Computed values

Calculations on a C atom (in a molecule with no bond to the surface; bonded to N and 3 C; one of 2 alike) of intact adsorbed Mo(NtBu)2(NMe2)2 on α-cristobalite SiO2(101) with 2.4 OSiMe3 and 2.4 OH per nm² (coverage 0.61 per nm²) with PBEsol ΔSCF on r2SCAN+rVV10 geometries (remark: its lab check passed, but had no case like this; one of several forms of this termination) yield a C 1s BE (vs. E_vac of the adsorbate-free surface, one-point calibration to experiment) of 290.38 eV.
Calculations on a C atom (bonded to 3 H and C; one of 2 alike) of intact adsorbed acetone on bare m-HfO2(-111) surface (coverage = 0.76/nm2) with r2SCAN ΔSCF on r2SCAN+rVV10 geometries (remark: its lab check passed, but had no case like this; a bond of the surface opens) yield a C 1s BE (vs. E_vac of the adsorbate-free surface, one-point calibration to experiment) of 289.52 eV.